DFT results

Within r2SCAN, the (001) surface of MnGaGe (space group P4/nmm) is found to have a work function φ of 4.78 eV.

Cs$_2$SnF$_6$ (space group #164) was studied in r2SCAN, where its formation energy from the elements equals -3.02 eV atom⁻¹.

Within r2SCAN, harmonic, Ba$_3$Al$_3$N$_5$ (space group #2) is found to have a lowest Γ-point optical phonon frequency (r2SCAN, negative if imaginary) of 59 1/cm, a r2SCAN wavenumber of the highest optical mode at Γ excluding the non-analytical term of 742 1/cm, a r2SCAN minimum phonon frequency ω$_{min}$ over cell-doubling modes (< 0 if imaginary) of 40 1/cm, a largest-magnitude imaginary frequency in the r2SCAN phonon spectrum (shown as negative, 0 if none) of 0 1/cm, an upper limit of the r2SCAN phonon spectrum of 765 1/cm and a r²SCAN mean phonon frequency of 349 1/cm.

Within RPBE, Sr16Ge7O28(CO4) (space group P1) (compare: mixture) is found to have a GGA-RPBE energy gap of 3.03 eV.

Within r2SCAN, Hf$_2$Rh$_5$Sn (space group #55) is found to have a crystal density of 13.01 g cm⁻³, a formation energy ΔE$_{cp}$ relative to the most competing phases of -111 meV/atom, an atomisation energy per atom of 6.32 eV atom⁻¹ and a density of states at the Fermi level of 0.43 per eV per atom.

RhTaO$_4$ (space group #109) was studied in HSE06's gap, shifted by Allen-Heine-Cardona theory (PBEsol) and a learned potential's expansion (of a structure that only it relaxed), where its theoretical energy gap (T = 300 K) equals 2.40 eV.

Within RPBE, YMgRhIn$_3$(211) surface (space group #51) (remark: on (211), C next to Rh, H to Rh and Y) is found to have a RPBE energy of CH$_4$ fragments coadsorbed on neighboring sites of 0.60 eV.

La$_5$Si$_3$(0001) surface (space group #193) was studied in r2SCAN+rVV10, where its work function φ equals 2.24 eV.

F$_{\mathrm{i}}$ in keutschite (AgCu$_2$AsS$_4$) was studied in r2SCAN, against HSE06's band edges, where its E$_A$ − E$_V$ equals 0.37 eV and its depth of the deepest CTL from the closest band edge equals 0.37 eV.

ordered Ga$_{0.5}$Al$_{0.5}$N (space group #156) was studied in HSE06, where its theoretical direct band gap equals 4.20 eV and its theoretical band-gap energy (incl. SOC) equals 4.19 eV.

Within r2SCAN+rVV10, AlN is found to have a theoretical band gap of 4.92 eV. Experimentally, it has a band gap of 5.9 eV (wurtzite, 300 K).

ZnBeSi2N4 (space group Pc) (start: r²SCAN) was studied in GW (G₀W₀@r2SCAN), where its theoretical band gap equals 6.55 eV.